First-principles data

Compound; Case; Functional; Remark; Result
gas-phase abstraction Ir(MeCp)(chd) + OH → Ir(cyclo[CH2CHCHCHCHCH])(MeCp) + H2O; chd: 1,3-cyclohexadiene; collision theory for hard spheres 5 Å across; "not checked against measurements; no saddle was found, and the real rate may be far lower; one step's saddle wasn't found in DFT"; "upper-bound log₁₀[k∞(100 °C)/(cm³ molec⁻¹ s⁻¹)] -9.3; upper-bound log₁₀[k∞(200 °C)/(cm³ molec⁻¹ s⁻¹)] -9.2; upper-bound log₁₀[k∞(300 °C)/(cm³ molec⁻¹ s⁻¹)] -9.2; upper-bound log₁₀[k∞(400 °C)/(cm³ molec⁻¹ s⁻¹)] -9.1"
O-deficient t-Hf₀.₅Zr₀.₅O₂ (P42/nmc) with 3.12% of O sites vacant and uncompensated; 0 GPa, Hf₁₆Zr₁₆O₆₂ quasirandom supercell, single configuration; hybrid DFT (HSE06); not checked against measurements; mean optical dielectric constant 4.97
gas-phase dissociative ionization e⁻ + RuCp(CO)2 → Ru(CO)2 + Cp⁺ + 2 e⁻; -; r2SCAN-D4//ωB97X-D3(BJ); not checked against measurements; thermochemical onset at 0 K 12.23 eV
gaseous SeH(NCO); name: hydrido(isocyanato)selenium; r2SCAN-D4//ωB97X-D3(BJ); not checked against measurements; "vertical IE 9.10 eV; adiabatic ionization energy 8.99 eV; EA_ad 1.68 eV; vertical electron detachment energy of the anion 3.20 eV"